Calculated properties

| compound | case | method | remark | net GPC (Ru, 100 °C) [atoms/nm²] | net GPC (Ru, 200 °C) [atoms/nm²] | net GPC (Ru, 300 °C) [atoms/nm²] |
|---|---|---|---|---|---|---|
| thermal ALD of Ru on Ru(0001) from Ru(CO)5, then (CH3)3CNH2 | doses: 10 Pa for 2 s then 100 Pa for 10 s, with 5 s purges | a mean-field microkinetic model on r2SCAN+rVV10//rev-vdW-DF2 (worse than guessing on published processes) | this model missed its lab check; the model has no sink for the precursor's carbon, so any that stays limits growth; unlimited, CVD-like growth from an endless supply of gas, with solid C favoured | 0.16 | 35 | 8400 |